First-principles data

GaP, point defect W_{Ga}, charge -1 | HSE06 (remark: from a small supercell, whose images affect the defect strongly) | shortest W–P distance around W (×4): 2.33 angstrom | k_stretch(W–P) for the 4 nearest P atoms: 12.0 eV/Å²
α-Si3N4, point defect Zr_{Si}, on the 6c site with 4 N neighbours at a mean 1.74 Å | DD-RSH-CAM (remark: this charge state isn't settled) | nearest-neighbour Zr–N distance, charge state -3: 2.06 angstrom | distance of the Zr atom from the lattice site, charge -3: 0.32 angstrom | nearest-neighbour Zr–N distance, charge state -4: 2.10 angstrom | distance of the Zr atom from the lattice site, charge -4: 0.56 angstrom
transition state of the gas-phase protolysis Pt(MeCp)(CH3)3 + HCl → Pt(MeCp)(CH3)2Cl + CH4, singlet path, step 1 of 2 | ωB97X-D3(BJ) | H-C bond distance (bond that forms during the reaction): 1.29 angstrom | bond order (Mayer) of the H–C bond formed on going from reactants to products: 0.51
elementary step AlHBr* + * → AlBr* + H* on Mo(110) | harmonic transition-state theory on RPBE//rev-vdW-DF2 | log10 kb (s⁻¹ per site, unit coverages) at 300 °C: 8.4
perovskite SrTiO3 with 1 Ti replaced by Hf in a supercell of 4 formula units, (001) film at +3% biaxial strain, space group P2 | LDA (remark: not checked against measurements; for one orientation of the dopants; its symmetry isn't settled) | computed electronic band gap: 2.68 eV
NiSi2, (021) surface, fluorite structure, unreconstructed, terrace ending in a whole Si-Ni-Si layer, vicinal to (111), lowest-energy edge termination in PBEsol at midway chemical potentials, whose least coordinated atom is Si with 6 neighbours, with 1 more Si atom per period than the crystal and its terraces would have | LDA on rescaled PBEsol geometries (remark: not checked against measurements) | γ_surf (chemical potentials midway between the pure elements' limits): 1.59 J/m^2
bare TiN(100), reaction Ru(EtCp)(dmpd) → Ru(dmpd)* + EtCp* (Ru(EtCp)(dmpd) = (2,4-dimethylpentadienyl)(ethylcyclopentadienyl)ruthenium) at a full inhibitor layer of butanethiol (bound by BuSH → C4H9S* + ½ H2; 5.6 per nm²), 1.78 nm² cell, gas at 10 Pa | transition-state theory on r2SCAN+rVV10 (remark: not checked against measurements; a structure isn't fully relaxed; a surface atom is drawn up, over an unknown barrier; from a constrained structure, not a true saddle; its electronic state is in doubt; the final products' energy is unknown; the inhibitors move aside, over an unknown barrier; the reference layer relaxed to a lower form; with estimated vibrations) | log10 of the net rate per site in s⁻¹ at 150 °C, ignoring competing reactions: -88.7 | log10 of the net rate per site in s⁻¹ at 250 °C, ignoring competing reactions: -72.0 | log10 of the net rate per site in s⁻¹ at 350 °C, ignoring competing reactions: -60.6
α-Al2O3 (No. 167), point defect As_{Al}, charge +1, spin 1/2, about C3 symmetry, nucleus: O with 3 Al at 1.87 to 1.99 Å and 1 As at 1.93 Å, 1.93 Å from the atom with the most spin, mean of 3 alike | r2SCAN on HSE06 geometries (remark: this charge is never the stable one; in a test radical the isotropic part was over 25% off the all-electron value) | ¹⁷O isotropic hyperfine coupling constant: -110 MHz | ¹⁷O axial hyperfine parameter b with A∥ = a + 2b: -24.2 MHz
amorphous In-Ga-Zn oxide (In:Ga:Zn = 2:1:2), O atom (bonded to 1 In, 1 Ga and 1 Zn at 1.82 to 2.19 Å), defect-free, quenched sample 1 | LAK on r2SCAN geometries (remark: such values missed their lab check; a learned potential made the glass) | ¹⁷O quadrupolar coupling constant C_Q: -3.36 MHz
AlEt3 adsorbed on α-quartz SiO2(0001) with 9.7 geminal silanols per nm², coverage 0.70 per nm², intact | HSE06-D3//r2SCAN+rVV10 (remark: the same calculation in r2SCAN+rVV10 missed its lab check; counts from the monomer, though the vapour can be largely dimers) | adsorption energy (negative if bound): -1.14 eV
gas-phase reaction GaCl2(NEt2) → GaCl2(NHEt) + C2H4 | transition-state theory on ωB97M-V//PBE0-D3(BJ) (remark: not checked against measurements) | base-10 logarithm of the high-pressure limiting rate constant (in s⁻¹) at 200 °C: -20.5 | base-10 logarithm of the high-pressure limiting rate constant (in s⁻¹) at 300 °C: -14.5 | base-10 logarithm of the high-pressure limiting rate constant (in s⁻¹) at 400 °C: -10.3
I_Se in free-standing monolayer 1T-PtSe2 | dielectric-dependent range-separated hybrid r2SCAN (remark: such values missed their lab check) | E(+/0) - E_VBM: 1.24 eV | E_CBM - E(+/0): 1.23 eV | absolute (+1/0) transition level (vacuum level = 0): -5.20 eV | E(0/-) - E_VBM: 2.12 eV | E_CBM - E(0/-): 0.35 eV | absolute (0/-1) transition level (vacuum level = 0): -4.32 eV
HfO2 glass, reaction Hf-O + H2O → Hf-OH + H-O of one molecule with one Hf-O bond, at one 2.08 Å bond picked for a low transition state, with the attacked Hf bonded to 6 O, and the leaving O to 3 Hf at angles of 106° and 147° to the bond, at the transition state | r2SCAN+rVV10 (remark: a learned potential made the glass; other bonds change too; the attacked bond doesn't fully break) | imaginary normal-mode frequency with the remainder of the glass matrix immobilized: 103 cm^-1 | separation between the Hf under attack and the departing O: 2.22 angstrom | Hf(attacked)–O(molecule) distance: 2.26 angstrom | O(molecule)–H(transferred) distance: 1.34 angstrom | d(O_leaving–H_transferred): 1.12 angstrom
gas-phase reaction SnMe3(NHEt) → SnHMe3 + HN=CHMe | PBE0-D3(BJ) | absolute value of the TS imaginary frequency: 804 cm^-1 | breaking C-H bond length in the transition state: 1.463 angstrom | breaking Sn-N bond length in the transition state: 2.424 angstrom | d(Sn-H) of the forming bond in the transition state: 1.934 angstrom
H-covered Ge(001)-2×1, reaction H* + H* → H2(g) (recombinative desorption; both atoms leave one Ge atom) with both atoms from the first of two neighbouring top atoms that aren't dimerised (GeH-H and GeH-H), 2.56 nm² cell | ωB97M-V//r2SCAN+rVV10 (remark: not checked against measurements; includes a rearrangement after desorption) | product desorption energy: -0.05 eV
H2Se adsorbed on hydroxylated m-ZrO2(-111), 4.5 bridging OH nm⁻², coverage 0.75 per nm², intact | r2SCAN+rVV10 (remark: at best metastable, as a reacted form is lower in r2SCAN+rVV10) | shortest Se-Zr bond length between adsorbate and surface: 3.06 angstrom | largest change in selenium-hydrogen bond length on adsorption: 0.022 angstrom
HfO2 film on the Ga-terminated GaAs(001) substrate, O atom (bonded to 3 Hf at 2.02 to 2.52 Å; 1.5 Å into the amorphous HfO2 from the interface) in a stack | PBEsol ΔSCF on HSE06 geometries (remark: atoms' shifts narrowly missed their lab check; one small model of the interface) | core-level shift (CLS) of O 1s from its mean binding energy at interior sites of the amorphous HfO2: -0.26 eV | initial-state component of the oxygen 1s chemical shift from the mean peak position inside the amorphous HfO2: 0.06 eV | final-state (relaxation) component of the O 1s chemical shift referenced to the mean peak position inside the amorphous HfO2: -0.32 eV
[Ga(NH2OH)(H2O)5]3+ cation in aqueous media, octahedral, singlet, ligand bound by 1 O on N, protonated at amine N; ligand, in any protonation state: hydroxylamine | B3LYP-D4/C-PCM with no outer waters | r(O–H) for the most positive H: 0.974 angstrom | zero-point energy: 449.8 kJ mol⁻¹ | gallium coordination number (CN): 6
wurtzite AlN alloyed with Sc at 16.7% of the cation sites, (0001) film at -2% biaxial strain, one quasi-random Al40Sc8N48 cell | r2SCAN (remark: not checked against measurements) | longitudinal acoustic velocity along c (open circuit): 10.34 km s⁻¹
amorphous oxide with a metal composition of In:Ga:Zn = 10:1:1, O atom (bonded to 2 In and 1 Zn; 2.84 Å from the defect) at interstitial H (charge -1; as H on metal; nearest metals In at 1.8 Å, In at 1.9 Å, Ga at 3.1 Å, Ga at 3.3 Å and In at 3.3 Å) | r2SCAN (remark: not checked against measurements; a learned potential made the glass; usually not the lowest form at this charge; includes a lasting rearrangement of the glass; without the cell's charged background, about 0.2 eV higher per unit of positive charge; with the core hole its sign may differ) | O 1s binding energy shift in the initial-state approximation, relative to the O mean in the pristine film: -0.78 eV | initial-state O 1s core-level binding energy shift relative to the same atom in the defect-free structure: -0.08 eV
InGaZnO4 in the amorphous phase, Zn atom (bonded to 3 O and 1 H; to 4 O without the defect; 1.79 Å from the defect) at interstitial H (charge -1; as H on metal; nearest metals Ga at 1.7 Å, Zn at 1.8 Å, Ga at 2.9 Å, Zn at 2.9 Å and Ga at 3.2 Å) | r2SCAN (remark: not checked against measurements; a learned potential made the glass; usually not the lowest form at this charge; without the cell's charged background, about 0.2 eV higher per unit of positive charge; with the core hole its sign may differ) | Zn 1s binding energy shift in the initial-state approximation, relative to the Zn mean in the pristine film: 0.25 eV | initial-state Zn 1s core-level binding energy shift relative to the same atom in the defect-free structure: -0.02 eV
AlN(10-10) facet whose top Al atoms each carry one NH2 and whose top N atoms each carry one H, etch step *Al + *NH2 + HF(g) → *Al-F + NH3(g) (HF turning NH2 into NH3), 0.93 nm² cell | r2SCAN+rVV10 (remark: not checked against measurements; a higher saddle may lie on the way; the saddle covers only a later part of the step) | activation energy relative to the start of the reaction path: 0.62 eV | barrier height relative to the separated reactants: -0.51 eV
single Mo adatom on a 1-ML pseudomorphic W overlayer on Ru(0001) | transition-state theory on PBEsol with r2SCAN+rVV10's prefactor (remark: not checked against measurements; the added element's arrangement is assumed) | Γ_hop per path in the easiest direction at 25 °C: 4.2e+07 s⁻¹ | Γ_hop per path in the easiest direction at 100 °C: 4e+08 s⁻¹ | Γ_hop per path in the easiest direction at 250 °C: 5.2e+09 s⁻¹ | Γ_hop per path in the easiest direction at 400 °C: 2.2e+10 s⁻¹
aqueous-phase conversion of H3PO4 and Si(OH)3(OSi(OH)3) to Si(OH)3(OP(O)(OH)2) and Si(OH)4, undissociated molecules at 1 mol/L in pure water, no explicit solvent | ωB97M-V/SMD//B3LYP-D4 (remark: checked against only a few measurements) | reaction free energy at 25 °C: 7.5 kJ mol⁻¹ | reaction energy (electronic, no ZPE or thermal corrections): 7.2 kJ mol⁻¹